Calculated properties

[PET-OMat-S (machine-learned potential)] Nb2Co3Ag (Ama2), (010) surface, 4.1 Å film: surface energy γ = 1.89 J m-2
[DFT (LDA)] BaZrN₂ (P4/nmm), (100) facet, 4.1 Å film (remark: doubtful: it includes the strain energy of another functional's geometry): surface energy γ = 0.98 J m-2
[SOGGA] MgLaSn (I4/mmm), (100) facet, 6.8 Å film (remark: doubtful: it includes the strain energy of another functional's geometry): surface energy γ = 1.16 J m-2
[r²SCAN+rVV10] YNiSiN (P4/nmm), (100) facet, 3.6 Å film: surface energy γ = 1.85 J m-2
[PET-OMat-S (machine-learned potential)] Pb₄SnS₄Se (Imm2), (010) facet, 8.9 Å film: surface energy γ = 0.20 J m-2
[DFT (PBEsol)] ScHf2Si2 (P4/mbm), (100) surface, 7.0 Å film: surface energy γ = 2.28 J m-2
[hybrid DFT (HSE06)] Ni₅Si (Pmmn), (010) facet, 10.9 Å film (remark: doubtful: it includes the strain energy of another functional's geometry): surface energy γ = 1.68 J m-2
[DFT (PBEsol)] Ti2TaSi6 (C222), (001) surface, 19.6 Å film: surface energy γ = 2.19 J m-2
[DFT (LDA)] BeAg₂I₄ (I4̄2m), (101) facet, 11.2 Å film (remark: doubtful: it includes the strain energy of another functional's geometry): surface energy γ = 0.19 J m-2
[hybrid DFT (HSE06)] Hf4SbAs2P (P-6m2), (11-20) surface, 7.5 Å film (remark: doubtful: it includes the strain energy of another functional's geometry): surface energy γ = 1.47 J m-2
[DFT (r2SCAN)] Th₂N₂S (P3̄m1), (112̄0) facet, 12.0 Å film: surface energy γ = 1.31 J m-2
[GAM] Hf₅RuRh₄ (P4/mmm), (110) facet, 9.3 Å film (remark: doubtful: it includes the strain energy of another functional's geometry): surface energy γ = 2.00 J m-2
[DFT (PBEsol)] CaPd₄Sn₂ (I4/mcm), (101) facet, 14.5 Å film: surface energy γ = 1.26 J m-2
[DFT (r2SCAN)] Pd4Ag3 (I4/mmm), (101) surface, 8.3 Å film: surface energy γ = 1.47 J m-2
[r²SCAN+rVV10] ordered PtGe₀.₅Si₀.₅ (Pmma), (100) facet, 9.8 Å film (remark: doubtful: it includes the strain energy of another functional's geometry): surface energy γ = 0.89 J m-2
[SevenNet-l3i5 (machine-learned potential)] monoclinic HfO₂ (P2₁/c), (110) facet, 3.6 Å film: surface energy γ = 1.07 J m-2
[DFT (PBEsol)] CaB₂C₂ (I4/mcm), (100) facet, 8.0 Å film: surface energy γ = 2.58 J m-2
[DFT (PBEsol)] Y₃RhPd₂Sn₃ (P6̄2m), (101̄0) facet, 13.0 Å film: surface energy γ = 1.46 J m-2
[hybrid DFT (HSE06)] IrF3 (R-3c), (11-20) surface, 9.9 Å film: surface energy γ = 1.30 J m-2
[hybrid DFT (HSE06)] AcSCl (F4̄3m), (110) facet, 22.1 Å film: surface energy γ = 0.45 J m-2
[SG4] Cs2LiSb (Cmcm), (010) surface, 13.1 Å film (remark: doubtful: it includes the strain energy of another functional's geometry): surface energy γ = 0.40 J m-2
[r²SCAN+rVV10] TaRh₃ (P6₃/mmc), (101̄0) facet, 9.5 Å film (remark: doubtful: it includes the strain energy of another functional's geometry): surface energy γ = 3.12 J m-2
[hybrid DFT (HSE06)] LaRuIrB₂ (I4̄m2), (100) facet, 7.8 Å film (remark: doubtful: it includes the strain energy of another functional's geometry): surface energy γ = 2.29 J m-2
[PBEsol+D3] SrCaHgAs₂ (Cmc2₁), (110) facet, 12.7 Å film (remark: doubtful: it includes the strain energy of another functional's geometry): surface energy γ = 1.21 J m-2
[PET-OMat-S (machine-learned potential)] Zn₅SSe₂Te₂ (Cm), (010) facet, 4.1 Å film: surface energy γ = 0.19 J m-2
[r²SCAN+SOC] Sr3PdSn3Bi2 (P-62m), (10-10) surface, 14.1 Å film (remark: doubtful: it includes the strain energy of another functional's geometry): surface energy γ = 0.35 J m-2
[r²SCAN+SOC] LaPtGa₂Al (Imm2), (100) facet, 8.5 Å film (remark: doubtful: it includes the strain energy of another functional's geometry): surface energy γ = 1.32 J m-2
[r²SCAN+D3(BJ)] Sc3AuO6 (P-1), (100) surface, 6.4 Å film: surface energy γ = 1.68 J m-2
[DFT (r2SCAN)] Cu₂InAlTe₄ (I4̄), (100) facet, 12.2 Å film: surface energy γ = 0.61 J m-2
[PET-OMat-S (machine-learned potential)] GdCu₂Ge₂ (I4/mmm), (100) facet, 6.0 Å film: surface energy γ = 1.52 J m-2
[MACE-MPA-0 (machine-learned potential)] Pd6SiSb2 (P-62m), (10-10) surface, 6.0 Å film: surface energy γ = 0.83 J m-2
[PET-OMat-S (machine-learned potential)] RhCo₅Ni (R3m), (112̄0) facet, 3.8 Å film: surface energy γ = 2.37 J m-2